Calculated properties

We ran ωB97X-D3(BJ) on the reactant complex of the gas-phase reaction Al(CH3CH(CH3)O)(CH3)2 + HOSiH2OSiH2OH → Al(OSiH2OSiH2OH)(CH3CH(CH3)O)(CH3) + CH4 (singlet; second reactant: a molecular model of a pair of neighbouring silanols; surface modeled: silica) and found that its ΔS(298 K, 1 bar) relative to separated reactants is -216.8 J/(mol K), its length of the extra oxygen-silicon bond connecting the two reaction partners is 1.92 Å, its Mayer bond index of the additional O–Si bond joining the two reactants is 0.53 and its Hirshfeld partial charge summed over the first reactant's atoms is 0.02 e. We ran r2SCAN on HSE06 geometries on the H_i-Mg_Al complex in corundum (alumina) (charge +1, spin 1/2, about C1 symmetry, nucleus: O with 4 Al at 1.87 to 2.03 Å, 2.46 Å from the atom with the most spin) (remark: this charge is never the stable one; in a test radical the isotropic part was over 25% off the all-electron value) and found that its Fermi contact hyperfine coupling a_iso of ¹⁷O is -24.9 MHz and its axial component of the ¹⁷O hyperfine tensor, (A∥ − A_iso)/2 is -25.5 MHz. We ran a collision-limit estimate on r2SCAN-D4//PBE0-D3(BJ) on the gas-phase reaction [Ge(NEtMe)2]2 → 2 Ge(NEtMe)2 (remark: not checked against measurements; at the collision or kT/h limit) and found that its upper bound on log10(k∞/s⁻¹) at 300 °C is 13.1. We ran DD-r2SCAN on Re on Si's site in beta-Si3N4 (space group P63/m) (net spin 2 μB at charge +1 and 1 μB at charge 0) (remark: such values missed their lab check) and found that its relaxation energy in charge state +1, from the equilibrium geometry of charge state 0 is 0.66 eV, its Huang–Rhys factor S for relaxation in charge state +1 from the geometry of charge state 0 is 14, its effective phonon energy at charge +1, +1/0 configuration coordinate is 35 meV, its relaxation energy in charge state 0, from the equilibrium geometry of charge state +1 is 0.64 eV, its Huang–Rhys factor S for relaxation in charge state 0 from the geometry of charge state +1 is 14 and its effective phonon energy at charge 0, +1/0 configuration coordinate is 35 meV. When a surface Si atom (bonded to 3 Si, and to Ga of the adsorbate; 0.2 Å below the adsorbate-free surface's top heavy atom) beside intact adsorbed GaEt3 on Si(100)-p(2×2) (clean, buckled dimers) (at a coverage of 0.85/nm²) is calculated with r2SCAN on r2SCAN+rVV10 geometries (remark: at best metastable, as a reacted form is lower), the net Bader charge of the silicon atom in the ground state is 0.23 e and the Bader charge on core-ionised Si, counting the hole's positive charge is -1.20 e. When a dangling bond of N3≡Ga• type near the Si3N4 interface with both polar faces of Al0.25Ga0.75N (0.6 Å into the Al0.25Ga0.75N from interface 1, the metal face, (0001), of Al0.25Ga0.75N against Si3N4, total charge 0, reaction: Ga• + H2 → Ga-H + H) is calculated with HISS (remark: one path at one site in one model; the released atom ends up bonded, not free; an end point may not be fully relaxed; not checked against measurements), the EFS − E(DB⁰) − E(H2, gas) is 1.04 eV and the reaction energy at infinite separation of reactants and products is 0.95 eV. We ran scalar-relativistic r2SCAN on an isolated neutral Mg–Rb atom pair (lowest electronic state identified) and found that its energy of the next electron configuration found above the lowest at 0.25 Å separation is 0.03 eV, its energy of the next electron configuration found above the lowest at 0.3 Å separation is 0.85 eV, its energy of the next electron configuration found above the lowest at 0.35 Å separation is 0.47 eV, its energy of the next electron configuration found above the lowest at 0.4 Å separation is 0.77 eV, its energy of the next electron configuration found above the lowest at 0.5 Å separation is 0.88 eV and its energy of the next electron configuration found above the lowest at 0.6 Å separation is 0.24 eV. We ran binary-encounter-Bethe (BEB) theory on Hartree-Fock orbitals with an ωB97M-V threshold on gaseous In(CF3)3 (name: tris(trifluoromethyl)indium) (remark: not checked against measurements) and found that its peak value of the total electron ionisation cross-section Q_ion is 15.6 Å² and its peak position of the electron-impact ionization cross section is 124 eV. We ran r²SCAN on platinum (space group Fm-3m) (tensile loading in the [110] direction, uniaxial stress state) (remark: a lower, probably false magnetic state was set aside) and found that its lateral strain ε_lat parallel to [001] at 5% axial extension is -3.2 %. We ran B2GP-PLYP-D3(BJ)//ωB97X-D3(BJ) on the gas-phase dissociation SeO2F → SeOF + O (remark: not checked against measurements) and found that its bond dissociation energy D_0 is 2.39 eV. We ran ωB97M-V//ωB97X-D3(BJ) on gaseous Si(GeH3)(OMe)3 (name: (germyl)trimethoxysilane) and found that its ΔE_relax (cation, neutral geometry → cation geometry) is -1.12 eV. We ran transition-state theory on rev-vdW-DF2//r2SCAN+rVV10 on (cyclopentadienyl)trimethoxohafnium adsorbed on a full inhibitor layer of (dimethylamino)trimethylsilane (bound by SiMe3(NMe2) + H* → SiC3H9* + C2H7N; 2.8 per nm²) on amorphous SiO2 with 4.1 OH/nm² (lateral cell area 1.45 nm², under 10 Pa of gas) (remark: not checked against measurements; one patch of a glass that a learned potential made; the slab has a lower form; with estimated vibrations) and found that its log10 of the equilibrium fractional coverage by the intact molecule at 250 °C, ignoring reactions is -9.7. When ZrO2 (polar orthorhombic Pca2₁) doped with Pb on 9.38% of the cation sublattice and charge-balanced by vacancies on 4.69% of O sites (stress-free, Zr29Pb3O61 SQS supercell, one configuration) is calculated with HSE06 (remark: not checked against measurements), the a is 5.324 Å, the lattice parameter b is 5.061 Å and the cell length c is 5.152 Å. When wurtzite Al0.67Sc0.33N with 8.33% In on the cation sublattice (stress-free, Al28Sc16In4N48 SQS supercell, one configuration) is calculated with HSE06 (remark: the same calculation in r2SCAN+rVV10 missed its lab check), the electromechanical coupling factor kt² is 18.5 %. We ran LAK on r2SCAN geometries on a Ga atom (bonded to 4 O; 3.80 Å from the defect) at an O vacancy holding two H (charge 0; as two H on metals; the missing O was bonded to 1 In and 3 Zn; nearest metals Zn at 1.9 Å, In at 2.0 Å, Zn at 2.1 Å, Zn at 2.9 Å and Zn at 3.1 Å) in low-density non-crystalline InGaZnO4 (mass density 4.75 g/cm³) (remark: such values missed their lab check; a learned potential made the glass) and found that its ⁷¹Ga quadrupolar coupling constant C_Q is -8.3 MHz. When bilayer PtSe2 (antiparallel, AbC AcB stacking) (4 GPa out-of-plane compression, bottom-to-top site notation, anions capitalized) is calculated with optB86b-vdW (remark: not checked against measurements), the valence band edge referenced to the upper vacuum level is -4.981 eV and the CB edge position vs. top vacuum level is -4.643 eV.